| crystal | symmetry | theory | V/N [Å³ per atom] |
|---|---|---|---|
| RuRhAl4 | Cmmm, orthorhombic | BEEF-vdW | 14 |